Relaxed structures from a DFT study of Ti on Hf's site next to interstitial H in HfSiO4 (I41/amd)

They can include metastable forms, forms that only their symmetry keeps from distorting, and reference structures, such as a clean host or a free molecule. Many lattices were held, and may come from another functional. Learned potentials proposed many of the starting structures, and made any amorphous part.

A supercell with the defect (1 H, 29 Hf, 120 O, 30 Si and 1 Ti atoms, net moment 1 μB), relaxed in HSE06:
181
Lattice="9.8718 3.2906 8.9562 3.2906 -9.8718 -8.9562 -3.2906 9.8718 -8.9562" pbc="T T T"
O -0.01 0.434 -16.764
Si -0.005 1.646 -15.691
O 1.217 -1.641 -15.263
O 1.22 1.652 -14.608
Hf 3.287 1.643 -14.151
O 3.29 -0.437 -13.771
O 0.004 3.724 -13.102
Si 3.294 -1.652 -12.689
Hf -0.005 1.646 -12.697
O 2.08 -4.945 -12.273
O 2.075 1.642 -12.277
O 4.498 1.639 -12.275
O 2.081 -1.652 -11.607
O 4.507 -1.649 -11.608
Si 3.293 -4.966 -11.184
Si 3.287 1.64 -11.19
Hf -0.001 4.936 -11.194
O 0 0.432 -10.785
O 6.582 0.428 -10.785
O -0.001 2.859 -10.786
O 6.569 2.851 -10.791
O 3.297 -6.164 -10.099
O 3.298 -3.734 -10.115
O 3.286 0.425 -10.114
O 3.283 2.856 -10.114
Ti 3.153 -8.267 -9.717
Hf 3.292 -1.659 -9.703
Si 0 1.645 -9.703
Si 6.576 1.644 -9.706
Hf 3.288 4.937 -9.703
O 1.215 -1.648 -9.291
O 5.368 -1.648 -9.295
O -1.213 4.936 -9.291
O 1.209 4.934 -9.29
O 5.341 4.938 -9.28
O 5.379 -5.048 -8.638
O 1.212 1.644 -8.62
O 5.362 1.642 -8.627
O 7.783 1.639 -8.619
O -1.212 8.22 -8.617
Hf 3.263 -4.96 -8.225
Si 6.58 -1.646 -8.212
Hf 3.289 1.64 -8.216
Si -0.002 4.929 -8.206
Si 6.564 4.935 -8.208
O 3.261 -6.997 -7.785
O 3.298 -2.868 -7.804
O 3.291 -0.439 -7.8
O 3.283 3.718 -7.796
O 3.279 6.15 -7.796
O 6.569 -2.868 -7.139
O 6.579 -0.438 -7.127
O -0.003 3.716 -7.122
O 6.568 3.723 -7.123
O 0.002 6.142 -7.125
O 6.573 6.149 -7.124
Hf 6.591 -4.925 -6.699
Si 3.294 -1.656 -6.722
Hf 0.002 1.641 -6.703
Hf 6.589 1.647 -6.725
Si 3.286 4.933 -6.718
Hf -0.007 8.204 -6.717
O 2.074 -4.929 -6.303
O 4.511 -4.938 -6.312
O 2.081 1.638 -6.31
O 4.512 1.639 -6.317
O 8.657 1.65 -6.307
O 2.073 8.228 -6.306
O 4.5 8.228 -6.306
O 2.081 -1.652 -5.637
O 4.505 -1.652 -5.636
O 8.656 -1.646 -5.638
O 2.076 4.931 -5.632
O 4.5 4.938 -5.635
O 8.662 4.928 -5.633
Si 3.295 -4.938 -5.232
Hf 6.581 -1.639 -5.223
Si 3.3 1.64 -5.242
Si 9.874 1.647 -5.23
Hf -0.003 4.921 -5.212
Hf 6.584 4.938 -5.228
Si 3.287 8.228 -5.226
O 6.58 -6.146 -4.801
O 6.582 -3.719 -4.81
O 0.015 0.431 -4.801
O 6.59 0.433 -4.817
O 0.013 2.848 -4.796
O 6.587 2.861 -4.815
O 0.003 7.005 -4.812
O 6.582 7.014 -4.812
O 3.309 0.43 -4.153
O 3.305 2.853 -4.157
O 3.296 -3.724 -4.146
O 9.881 -3.72 -4.139
O 9.873 0.434 -4.146
O 9.878 2.859 -4.144
O 3.288 7.013 -4.144
O 3.291 9.439 -4.142
Si 6.584 -4.931 -3.723
Hf 3.282 -1.656 -3.739
Hf 9.874 -1.647 -3.73
Si 0.023 1.637 -3.698
Si 6.596 1.647 -3.739
Hf 3.289 4.943 -3.742
Si 6.582 8.227 -3.731
O 1.213 -1.645 -3.323
O 5.359 -1.632 -3.317
O 7.789 -1.643 -3.323
O 1.218 4.921 -3.316
O 5.365 4.939 -3.32
O 7.794 4.936 -3.32
O 5.379 1.644 -2.662
O 5.367 8.222 -2.651
O 7.798 8.228 -2.652
O 5.366 -4.929 -2.648
O 7.796 -4.931 -2.644
O 1.246 1.635 -2.631
O 7.802 1.648 -2.649
Hf 3.31 1.646 -2.308
Hf 9.886 -4.936 -2.225
Si 6.577 -1.642 -2.239
Hf 9.881 1.647 -2.243
Si 6.58 4.939 -2.239
Hf 3.293 8.231 -2.24
O 9.859 -2.853 -1.83
O 3.293 -2.842 -1.836
O 3.254 -0.395 -1.799
O 9.867 -0.428 -1.828
O 3.316 3.712 -1.831
O 3.284 6.148 -1.826
O 6.574 -2.854 -1.157
O 6.582 -0.427 -1.16
O 6.576 3.721 -1.159
O 6.584 6.15 -1.156
O 6.581 10.296 -1.167
Hf 6.601 1.646 -0.751
Si 3.315 4.936 -0.754
Si 3.285 -1.636 -0.746
Si 9.861 -1.643 -0.748
Hf 6.582 8.236 -0.743
O 4.496 1.617 -0.358
O 11.039 -4.947 -0.347
O 8.66 1.65 -0.331
O 4.503 8.224 -0.335
O 2.062 1.891 -0.226
H 1.85 2.85 -0.181
O 4.502 -1.641 0.331
O 8.649 -1.642 0.335
O 11.071 -1.639 0.337
O 8.658 4.933 0.336
O 4.513 4.952 0.338
Hf 6.577 -1.647 0.746
Si 9.876 1.646 0.75
Hf 6.576 11.546 0.725
Si 3.388 1.657 0.803
Hf 6.59 4.944 0.75
O 6.575 0.435 1.155
O 6.564 2.858 1.156
O 6.586 7.018 1.16
O 6.58 9.448 1.155
O 3.277 0.42 1.812
O 9.869 0.433 1.83
O 9.875 2.86 1.831
O 3.377 2.866 1.862
Hf 9.869 -1.645 2.242
Si 6.58 1.645 2.242
Si 6.582 8.237 2.237
O 5.373 4.948 2.657
O 7.798 4.932 2.653
O 5.365 1.629 3.324
O 7.795 1.651 3.318
O 7.794 8.23 3.322
Hf 9.872 1.648 3.737
Si 6.587 4.938 3.739
O 9.869 -0.432 4.143
O 6.579 3.719 4.812
Hf 6.585 1.648 5.226
O 8.658 1.641 5.629
O 8.66 4.92 6.311
Si 9.868 1.653 6.72
O 9.859 2.845 7.806
